{"formula": "Mg2STe", "sg": "P3m1", "case": "Mg_i^{×}, 32-atom host supercell", "xc": "PBEsol", "remark": "doubtful", "net spin magnetization integrated over the cell [μ_B]": 0.222, "highest spin moment of any atom [μ_B]": 0.054}
{"formula": "InS", "sg": "P-6m2", "case": "neutral In vacancy (site 2 of 2), under +3% of biaxial strain in the (0001) plane, 32-atom cell", "xc": "PBE+D3", "remark": "doubtful: the moment doesn't fit the electron count, so bands are partly filled on this k-mesh", "net spin magnetization integrated over the cell [μ_B]": 0.591, "highest spin moment of any atom [μ_B]": 0.053}
{"formula": "wurtzite gallium mononitride", "sg": "P6_3mc", "case": "V_Ga^{×}, 36-atom host supercell", "xc": "PBEsol", "net spin magnetization integrated over the cell [μ_B]": 2.982, "highest spin moment of any atom [μ_B]": 0.438}
{"formula": "smithsonite (ZnCO3)", "sg": "R-3c", "case": "neutral Zn vacancy, 40-atom cell", "xc": "LDA", "remark": "doubtful: the moment doesn't fit the electron count, so bands are partly filled on this k-mesh", "net spin magnetization integrated over the cell [μ_B]": 1.488, "highest spin moment of any atom [μ_B]": 0.079}
{"formula": "Al4P3Sb", "sg": "R3m", "case": "Ge_P (site 1 of 3), on 1 of 12 sublattice sites", "xc": "HSE06", "remark": "doubtful", "net spin magnetization integrated over the cell [μ_B]": 1}
{"formula": "Mo4S3Se5", "sg": "P3m1", "case": "P_Se (site 5 of 5), 20% P doping", "xc": "r²SCAN", "remark": "doubtful", "net spin magnetization integrated over the cell [μ_B]": 0.386, "highest spin moment of any atom [μ_B]": 0.196}
{"formula": "Cu2FeSnS4 (copper iron tin sulphide)", "sg": "Fmm2", "case": "Bi_Sn, on 1 of 4 sublattice sites", "xc": "PBEsol", "remark": "doubtful", "net spin magnetization integrated over the cell [μ_B]": 0.060, "highest spin moment of any atom [μ_B]": 2.944}
{"formula": "LaYO3 (lanthanum yttriate)", "sg": "P3m1", "case": "V_La^{×}, 30-atom host supercell", "xc": "PBEsol", "net spin magnetization integrated over the cell [μ_B]": 3, "highest spin moment of any atom [μ_B]": 0.270}